magnesium cadmium zinc oxide (MgCdZn₂O₄) in Cmmm, orthorhombic, neutral cadmium on the zinc site, 32-site supercell by DD-r2SCANH => calculated widest gap near the Fermi level 3.396 eV, calculated gap between filled and empty levels 3.396 eV
vanadium iron fluoride (VFeF₆) in R-3, rhombohedral, iron-site nickel, site fraction 1/4 by HSE06 (remark: doubtful) => calculated widest gap near the Fermi level 1.284 eV
CaWO₄ (calcium tungstate) in C2/c, monoclinic, tungsten-site zinc, site fraction 1/4 by PBEsol (remark: doubtful) => calculated widest gap near the Fermi level 3.171 eV
rubidium thorium silver selenide (Rb₂ThAg₂Se₄) in C2/m, monoclinic, selenium-site antimony (4-fold site), dopant: Sb, 12.5% by HSE06 (remark: doubtful) => calculated widest gap near the Fermi level 0.991 eV, net spin moment of the cell 0.000 μB, largest spin moment on one atom 0.000 μB
SnSi3Ge4 in Fmm2 by HSE06 => calculated widest gap near the Fermi level 1.017 eV, calculated gap between filled and empty levels 1.017 eV
KO₈P₂Sb in R-3, rhombohedral by AM05 => calculated widest gap near the Fermi level 3.424 eV, calculated gap between filled and empty levels 3.424 eV
lithium magnesium iron oxide (LiMgFeO₃) in C2, monoclinic by GW (G₀W₀@r2SCAN) => calculated widest gap near the Fermi level 3.433 eV, calculated gap between filled and empty levels 3.433 eV
LiSc2TaO6 in R3, neutral Sc vacancy (site 2 of 2), 70-atom cell by MGGAC => calculated widest gap near the Fermi level 3.330 eV, calculated gap between filled and empty levels 1.101 eV
calcium hafnium oxide (Ca₂HfO₄) in Pbam, orthorhombic, hafnium-site bismuth, site fraction 1/4 by HSE06 (remark: doubtful: the run may have ended in a false, metastable or unconverged electronic or spin state) => calculated widest gap near the Fermi level 2.619 eV, calculated gap between filled and empty levels 0.000 eV, net spin moment of the cell 0.333 μB, largest spin moment on one atom 0.063 μB
copper gallium aluminum selenide (Cu₃GaAl₂Se₆) in C2, monoclinic by PBE0 => calculated widest gap near the Fermi level 2.600 eV, calculated gap between filled and empty levels 2.600 eV
CsMnBr₃ (cesium manganese bromide) in P6₃/mmc, hexagonal by WC (remark: not the ground state) => calculated widest gap near the Fermi level 1.225 eV, calculated gap between filled and empty levels 1.225 eV
Ge₃Si₅ in I-42m, tetragonal, germanium-site arsenic (site 1 of 2), site fraction 1/24 by r2SCAN+SOC => calculated widest gap near the Fermi level 0.637 eV, calculated gap between filled and empty levels 0.000 eV